Computed values

Mg₂Ta₂VO₈ (magnesium tantalum vanadium oxide) [C2/c, no. 15] by r2SCAN+U => root-mean-square displacement of vanadium atoms along a at 298 K 0.067 Å, square root of the b-axis mean-square displacement of V at 298 K 0.067 Å, V c-axis RMS displacement at 298 K 0.067 Å, root-mean-square displacement of oxygen atoms along a at 298 K 0.079 Å, square root of the b-axis mean-square displacement of O at 298 K 0.076 Å, O c-axis RMS displacement at 298 K 0.075 Å
Sr₂ZnCoO₂Se₂ [P3m1, no. 156] by DFT-r2SCAN => O c-axis RMS displacement at 298 K 0.097 Å, 298 K rms displacement ⟨u_⊥c²⟩^(1/2) of oxygen atoms 0.102 Å, Se c-axis RMS displacement at 298 K 0.099 Å, 298 K rms displacement ⟨u_⊥c²⟩^(1/2) of selenium atoms 0.092 Å
MgCd2Se2S [Cmc21] by r2SCAN+rVV10 => root-mean-square displacement of magnesium atoms along a at 298 K 0.127 Å, square root of the b-axis mean-square displacement of Mg at 298 K 0.124 Å, Mg c-axis RMS displacement at 298 K 0.129 Å, root-mean-square displacement of cadmium atoms along a at 298 K 0.136 Å, square root of the b-axis mean-square displacement of Cd at 298 K 0.140 Å, Cd c-axis RMS displacement at 298 K 0.148 Å
CoPdF6 [R-3] by r2SCAN+U => Co c-axis RMS displacement at 298 K 0.081 Å, 298 K rms displacement ⟨u_⊥c²⟩^(1/2) of cobalt atoms 0.081 Å, Pd c-axis RMS displacement at 298 K 0.071 Å, 298 K rms displacement ⟨u_⊥c²⟩^(1/2) of palladium atoms 0.074 Å, F c-axis RMS displacement at 298 K 0.110 Å, 298 K rms displacement ⟨u_⊥c²⟩^(1/2) of fluorine atoms 0.104 Å
intermetallic Zr₅Ga₃ [P6₃/mcm, no. 193] by DFT-r2SCAN => Zr c-axis RMS displacement at 298 K 0.079 Å, 298 K rms displacement ⟨u_⊥c²⟩^(1/2) of zirconium atoms 0.080 Å, Ga c-axis RMS displacement at 298 K 0.105 Å, 298 K rms displacement ⟨u_⊥c²⟩^(1/2) of gallium atoms 0.073 Å
NiCr₂O₄ (nickel chromium oxide) [Ima2, no. 46] by r2SCAN+U => root-mean-square displacement of oxygen atoms along a at 298 K 0.071 Å, square root of the b-axis mean-square displacement of O at 298 K 0.071 Å, O c-axis RMS displacement at 298 K 0.067 Å
Ba₂Zr₃S₈ (barium zirconium sulfide) [C2/m, no. 12] by r2SCAN+rVV10 => root-mean-square displacement of sulfur atoms along a at 298 K 0.114 Å, square root of the b-axis mean-square displacement of S at 298 K 0.115 Å, S c-axis RMS displacement at 298 K 0.120 Å
Ca₃Cu₂Zn₂P₄ (calcium copper zinc phosphide) [P3̄m1, no. 164] by DFT-r2SCAN => Ca c-axis RMS displacement at 298 K 0.088 Å, 298 K rms displacement ⟨u_⊥c²⟩^(1/2) of calcium atoms 0.088 Å, Cu c-axis RMS displacement at 298 K 0.099 Å, 298 K rms displacement ⟨u_⊥c²⟩^(1/2) of copper atoms 0.081 Å, Zn c-axis RMS displacement at 298 K 0.101 Å, 298 K rms displacement ⟨u_⊥c²⟩^(1/2) of zinc atoms 0.092 Å
stannite Cu2HgSiTe4 [I-42m] by r2SCAN+rVV10 => Cu c-axis RMS displacement at 298 K 0.138 Å, 298 K rms displacement ⟨u_⊥c²⟩^(1/2) of copper atoms 0.131 Å, Hg c-axis RMS displacement at 298 K 0.153 Å, 298 K rms displacement ⟨u_⊥c²⟩^(1/2) of mercury atoms 0.148 Å, Si c-axis RMS displacement at 298 K 0.099 Å, 298 K rms displacement ⟨u_⊥c²⟩^(1/2) of silicon atoms 0.102 Å
Pr₂ThS₅ (praseodymium thorium sulfide) [Pnma, no. 62] by DFT-r2SCAN => root-mean-square displacement of praseodymium atoms along a at 298 K 0.087 Å, square root of the b-axis mean-square displacement of Pr at 298 K 0.084 Å, Pr c-axis RMS displacement at 298 K 0.084 Å, root-mean-square displacement of thorium atoms along a at 298 K 0.081 Å, square root of the b-axis mean-square displacement of Th at 298 K 0.069 Å, Th c-axis RMS displacement at 298 K 0.076 Å
BaSrNI [R3̄m, no. 166] by r2SCAN+rVV10 => I c-axis RMS displacement at 298 K 0.107 Å, 298 K rms displacement ⟨u_⊥c²⟩^(1/2) of iodine atoms 0.114 Å
Ca3Mg2Cu2Sb4 [P-3m1] by r2SCAN+rVV10 => Sb c-axis RMS displacement at 298 K 0.103 Å, 298 K rms displacement ⟨u_⊥c²⟩^(1/2) of antimony atoms 0.090 Å